Calculated properties

formula; space group; theory; result; experimental value
SrCdF4; I41/a; r2SCAN meta-GGA; "electron DOS effective mass 0.53 m_0; CB effective density of states at room temperature 9.7e+18 cm⁻³; CB1–CB2 separation 3.29 eV; hole eff. mass 4.0 m_0; mh* (DOS) 11 m_0; NV (300 K) 9.6e+20 cm⁻³"; -
MgTi2(PO4)3; R-3c; r2SCAN+U; "electron DOS effective mass 11 m_0; CB effective density of states at room temperature 9.2e+20 cm⁻³; energy distance to the next-lowest conduction band with the same spin orientation 0.00 eV; separation between Ec↑ and Ec↓ 1.24 eV; hole eff. mass 6.2 m_0; mh* (DOS) 5.3 m_0"; -
weberite-type Gd3NbO7; C2221; r2SCAN meta-GGA; "electron DOS effective mass 1.8 m_0; CB effective density of states at room temperature 5.9e+19 cm⁻³; energy distance to the next-lowest conduction band with the same spin orientation 0.09 eV; hole eff. mass 2.3 m_0; mh* (DOS) 2.5 m_0; NV (300 K) 9.8e+19 cm⁻³"; -
CsBiSiS4; P21/c; r2SCAN+rVV10; "electron DOS effective mass 1.5 m_0; CB effective density of states at room temperature 4.6e+19 cm⁻³; CB1–CB2 separation 0.00 eV; hole eff. mass 4.3 m_0; mh* (DOS) 8.5 m_0; NV (300 K) 6.2e+20 cm⁻³"; -
CsAg2F7; C2/c; r2SCAN meta-GGA; "electron DOS effective mass 13 m_0; CB effective density of states at room temperature 1.2e+21 cm⁻³; CB1–CB2 separation 0.00 eV; hole eff. mass 7.6 m_0; mh* (DOS) 7.7 m_0; NV (300 K) 5.4e+20 cm⁻³"; -
BaPrSn2S6; Pmc21; r2SCAN meta-GGA; "electron DOS effective mass 0.31 m_0; CB effective density of states at room temperature 4.4e+18 cm⁻³; CB1–CB2 separation 0.34 eV; hole eff. mass 5.1 m_0; mh* (DOS) 4.0 m_0; NV (300 K) 2e+20 cm⁻³"; -
Ba6Bi3Sb; P21/c; r2SCAN+rVV10; "electron DOS effective mass 0.19 m_0; CB effective density of states at room temperature 2.2e+18 cm⁻³; CB1–CB2 separation 0.54 eV; hole eff. mass 3.7 m_0; mh* (DOS) 5.0 m_0; NV (300 K) 2.8e+20 cm⁻³"; -
RbTlNiBr6; P312; r2SCAN+U+rVV10; "electron DOS effective mass 0.60 m_0; CB effective density of states at room temperature 1.2e+19 cm⁻³; energy distance to the next-lowest conduction band with the same spin orientation 0.94 eV; separation between Ec↑ and Ec↓ 0.04 eV; hole eff. mass 4.0 m_0; mh* (DOS) 7.6 m_0"; -
Co3Se4O10Cl2; C2/m; r2SCAN+U; "electron DOS effective mass 5.8 m_0; CB effective density of states at room temperature 3.5e+20 cm⁻³; energy distance to the next-lowest conduction band with the same spin orientation 0.04 eV; separation between Ec↑ and Ec↓ 0.03 eV; hole eff. mass 2.5 m_0; mh* (DOS) 2.8 m_0"; -
Sr3SnAt2; Immm; r2SCAN+rVV10; "electron DOS effective mass 0.36 m_0; CB effective density of states at room temperature 5.4e+18 cm⁻³; CB1–CB2 separation 0.85 eV; hole eff. mass 0.34 m_0; mh* (DOS) 0.62 m_0; NV (300 K) 1.2e+19 cm⁻³"; -
KRaAmWO6; F-43m; r2SCAN meta-GGA; "electron DOS effective mass 6.4 m_0; CB effective density of states at room temperature 4e+20 cm⁻³; energy distance to the next-lowest conduction band with the same spin orientation 0.41 eV; separation between Ec↑ and Ec↓ 0.63 eV; hole eff. mass 1.8 m_0; mh* (DOS) 4.2 m_0"; -
Ag3Br5; P-1; r2SCAN+rVV10; "electron DOS effective mass 1.3 m_0; CB effective density of states at room temperature 3.8e+19 cm⁻³; CB1–CB2 separation 2.58 eV; hole eff. mass 1.3 m_0; mh* (DOS) 1.6 m_0; NV (300 K) 5.2e+19 cm⁻³"; -
AuSc3O6; P-1; r2SCAN meta-GGA; "electron DOS effective mass 2.2 m_0; CB effective density of states at room temperature 8.5e+19 cm⁻³; CB1–CB2 separation 2.06 eV; hole eff. mass 2.2 m_0; mh* (DOS) 2.4 m_0; NV (300 K) 9.2e+19 cm⁻³"; -
C7H5ClN2O; P21/c; r2SCAN+rVV10; "electron DOS effective mass 6.8 m_0; CB effective density of states at room temperature 4.5e+20 cm⁻³; CB1–CB2 separation 0.00 eV; hole eff. mass 3.6 m_0; mh* (DOS) 5.0 m_0; NV (300 K) 2.8e+20 cm⁻³"; -
CsRbNaBi; P-3m1; r2SCAN+rVV10; "electron DOS effective mass 0.13 m_0; CB effective density of states at room temperature 1.2e+18 cm⁻³; CB1–CB2 separation 1.55 eV; hole eff. mass 2.4 m_0; mh* (DOS) 4.1 m_0; NV (300 K) 2.1e+20 cm⁻³"; -
alpha-Ga2O3; R-3c; r2SCAN meta-GGA; "electron DOS effective mass 0.25 m_0; CB effective density of states at room temperature 3.2e+18 cm⁻³; CB1–CB2 separation 3.86 eV; hole eff. mass 1.9 m_0; mh* (DOS) 6.9 m_0; NV (300 K) 4.5e+20 cm⁻³"; -
K2SrPbO4; P2/m; r2SCAN meta-GGA; "electron DOS effective mass 0.39 m_0; CB effective density of states at room temperature 6.1e+18 cm⁻³; CB1–CB2 separation 3.89 eV; hole eff. mass 3.0 m_0; mh* (DOS) 4.4 m_0; NV (300 K) 2.3e+20 cm⁻³"; -
MgCrP2O7; P-1; r2SCAN+U; "electron DOS effective mass 6.3 m_0; CB effective density of states at room temperature 4e+20 cm⁻³; energy distance to the next-lowest conduction band with the same spin orientation 0.42 eV; hole eff. mass 33 m_0; mh* (DOS) 18 m_0; NV (300 K) 1.9e+21 cm⁻³"; -
In2Te3; Cc; r2SCAN+rVV10; "electron DOS effective mass 0.14 m_0; CB effective density of states at room temperature 1.3e+18 cm⁻³; CB1–CB2 separation 0.06 eV; hole eff. mass 0.59 m_0; mh* (DOS) 0.93 m_0; NV (300 K) 2.2e+19 cm⁻³"; In2Te3 (α, cubic, F-43m): hole mass = 1.1 m_e
Sr3SbN; P63/mmc; r2SCAN+rVV10; "electron DOS effective mass 0.98 m_0; CB effective density of states at room temperature 2.4e+19 cm⁻³; CB1–CB2 separation 0.22 eV; hole eff. mass 0.29 m_0; mh* (DOS) 0.33 m_0; NV (300 K) 4.8e+18 cm⁻³"; -
FrRbVSe3; C2/m; r2SCAN+rVV10; "electron DOS effective mass 3.7 m_0; CB effective density of states at room temperature 1.8e+20 cm⁻³; energy distance to the next-lowest conduction band with the same spin orientation 0.02 eV; hole eff. mass 7.1 m_0; mh* (DOS) 8.4 m_0; NV (300 K) 6.1e+20 cm⁻³"; -
LiMgVO4; Cmcm; r2SCAN meta-GGA; "electron DOS effective mass 5.1 m_0; CB effective density of states at room temperature 2.9e+20 cm⁻³; CB1–CB2 separation 0.03 eV; hole eff. mass 1.8 m_0; mh* (DOS) 2.2 m_0; NV (300 K) 8.3e+19 cm⁻³"; -
Mg2TiGeN4; Pmn21; r2SCAN meta-GGA; "electron DOS effective mass 1.6 m_0; CB effective density of states at room temperature 5.3e+19 cm⁻³; CB1–CB2 separation 0.39 eV; hole eff. mass 1.7 m_0; mh* (DOS) 2.8 m_0; NV (300 K) 1.1e+20 cm⁻³"; -
Sr11Ru4O24; I41/a; r2SCAN meta-GGA; "electron DOS effective mass 8.9 m_0; CB effective density of states at room temperature 6.6e+20 cm⁻³; energy distance to the next-lowest conduction band with the same spin orientation 0.00 eV; hole eff. mass 19 m_0; mh* (DOS) 11 m_0; NV (300 K) 9.7e+20 cm⁻³"; -
CsCuO2; Cmcm; r2SCAN meta-GGA; "electron DOS effective mass 7.7 m_0; CB effective density of states at room temperature 5.3e+20 cm⁻³; CB1–CB2 separation 0.00 eV; hole eff. mass 2.9 m_0; mh* (DOS) 7.3 m_0; NV (300 K) 5e+20 cm⁻³"; -
C7H6MnN4O2; P21/c; r2SCAN+rVV10; "electron DOS effective mass 3.5 m_0; CB effective density of states at room temperature 1.6e+20 cm⁻³; energy distance to the next-lowest conduction band with the same spin orientation 0.06 eV; hole eff. mass 3.3 m_0; mh* (DOS) 4.4 m_0; NV (300 K) 2.3e+20 cm⁻³"; -
zinc-blende GaP; F-43m; r2SCAN meta-GGA; "electron DOS effective mass 1.3 m_0; CB effective density of states at room temperature 3.7e+19 cm⁻³; CB1–CB2 separation 0.18 eV; hole eff. mass 0.41 m_0; mh* (DOS) 1.4 m_0; NV (300 K) 4.1e+19 cm⁻³"; hole mass = 0.6 m_e (single value)
K2CoO3; Cmcm; r2SCAN+U; "electron DOS effective mass 9.2 m_0; CB effective density of states at room temperature 7e+20 cm⁻³; energy distance to the next-lowest conduction band with the same spin orientation 0.94 eV; hole eff. mass 7.3 m_0; mh* (DOS) 11 m_0; NV (300 K) 9.4e+20 cm⁻³"; -
RbPuGeSe3; P21/m; r2SCAN+rVV10; "electron DOS effective mass 1.2 m_0; CB effective density of states at room temperature 3.3e+19 cm⁻³; energy distance to the next-lowest conduction band with the same spin orientation 0.22 eV; separation between Ec↑ and Ec↓ 0.02 eV; hole eff. mass 5.5 m_0; mh* (DOS) 5.8 m_0"; -
Rb2KF3; Immm; r2SCAN meta-GGA; "electron DOS effective mass 0.50 m_0; CB effective density of states at room temperature 8.9e+18 cm⁻³; CB1–CB2 separation 2.27 eV; hole eff. mass 4.2 m_0; mh* (DOS) 18 m_0; NV (300 K) 2e+21 cm⁻³"; -
BaEr2S4; Pnma; r2SCAN meta-GGA; "electron DOS effective mass 0.56 m_0; CB effective density of states at room temperature 1e+19 cm⁻³; CB1–CB2 separation 0.31 eV; hole eff. mass 0.99 m_0; mh* (DOS) 1.4 m_0; NV (300 K) 4.2e+19 cm⁻³"; -
BaRu(BO3)2; R-3; r2SCAN meta-GGA; "electron DOS effective mass 7.5 m_0; CB effective density of states at room temperature 5.1e+20 cm⁻³; energy distance to the next-lowest conduction band with the same spin orientation 0.00 eV; hole eff. mass 2.8 m_0; mh* (DOS) 5.7 m_0; NV (300 K) 3.4e+20 cm⁻³"; -